Task: estimate the ωB97X-D3(BJ) result for the exchange reaction AlCl₃(g) + SiH(CH₃)₃(g) → AlHCl₂(g) + SiCl(CH₃)₃(g).
Answer: reaction entropy at 298 K and 1 bar 6.3 J/(mol K) and zero-point contribution to the reaction enthalpy -3.3 kJ/mol

Task: estimate the ωB97X-D3(BJ) result for the gas-phase reaction Ru(C2H5)Cp(CO) + SiH3NHSiH3 → RuH(N(SiH3)2)(C2H5)Cp(CO) (second reactant: a molecular model of an imide bridge; surface modeled: silicon nitride) (remark: a species has a lower, rearranged form).
Answer: reaction entropy at 298 K and 1 bar -206.0 J/(mol K) and zero-point contribution to the reaction enthalpy 6.7 kJ/mol

Task: estimate the ωB97X-D3(BJ) result for In(CH₃)₃ + SiH₂Cl₂ → In(SiHCl₂)(CH₃)₂ + CH₄ (silylation, gas phase).
Answer: reaction entropy at 298 K and 1 bar -16.5 J/(mol K) and zero-point contribution to the reaction enthalpy 5.1 kJ/mol

Task: estimate the ωB97X-D3(BJ) result for the protonolysis reaction SiHCl₃(g) + CH₃CH(CH₃)OH(g) → SiCl₃OCH(CH₃)₂(g) + H₂(g).
Answer: reaction entropy at 298 K and 1 bar -56.4 J/(mol K) and zero-point contribution to the reaction enthalpy -19.0 kJ/mol

Task: estimate the ωB97X-D3(BJ) result for the exchange reaction RhCl₃(g) + AlH(CH₃)₂(g) → RhHCl₂(g) + Al(CH₃)₂Cl(g) (remark: a ground state's spin is unsure).
Answer: reaction entropy at 298 K and 1 bar 16.8 J/(mol K) and zero-point contribution to the reaction enthalpy 1.5 kJ/mol

Q: What does ωB97X-D3(BJ) give for the abstraction reaction SiH₃N(CH₃)₂ + OH → SiH₂N(CH₃)₂ + H₂O in the gas phase?
A: The reaction entropy at 298 K and 1 bar is 5.4 J/(mol K) and the zero-point contribution to the reaction enthalpy is 8.5 kJ/mol.

Q: What does ωB97X-D3(BJ) give for the gas-phase reaction Hf(CH3)2Cp2 + HOSiH2OSiH2OH → Hf(OSiH2OSiH2OH)(CH3)2Cp + CpH (second reactant: a molecular model of a pair of neighbouring silanols; surface modeled: silica) (remark: the new group bends back onto the metal, which a surface may not allow)?
A: The reaction entropy at 298 K and 1 bar is -7.5 J/(mol K) and the zero-point contribution to the reaction enthalpy is -4.4 kJ/mol.

Task: estimate the ωB97X-D3(BJ) result for the exchange reaction YCl₃(g) + BH₃(g) → YHCl₂(g) + BH₂Cl(g).
Answer: reaction entropy at 298 K and 1 bar 27.1 J/(mol K) and zero-point contribution to the reaction enthalpy -4.1 kJ/mol

Task: estimate the ωB97X-D3(BJ) result for the gas-phase oxidative addition CuCp + H2 → CuH2Cp (remark: a species has a lower, rearranged form; a species is a high-lying triplet, not what would really form).
Answer: reaction entropy at 298 K and 1 bar -67.2 J/(mol K) and zero-point contribution to the reaction enthalpy -1.5 kJ/mol

Task: estimate the ωB97X-D3(BJ) result for the gas-phase silylation CuCl + SiH2Cl2 → Cu(SiHCl2) + HCl.
Answer: reaction entropy at 298 K and 1 bar 2.6 J/(mol K) and zero-point contribution to the reaction enthalpy -5.4 kJ/mol

Task: estimate the ωB97X-D3(BJ) result for the exchange reaction CrO₂Cl₂(g) + Si₂H₆(g) → CrH(O)₂Cl(g) + SiH₃SiH₂Cl(g) (remark: a species has a lower, rearranged form).
Answer: reaction entropy at 298 K and 1 bar 26.9 J/(mol K) and zero-point contribution to the reaction enthalpy -0.2 kJ/mol

Task: estimate the ωB97X-D3(BJ) result for the gas-phase oxygen transfer RhCp + N2O → RhOCp + N2.
Answer: reaction entropy at 298 K and 1 bar 2.3 J/(mol K) and zero-point contribution to the reaction enthalpy -3.1 kJ/mol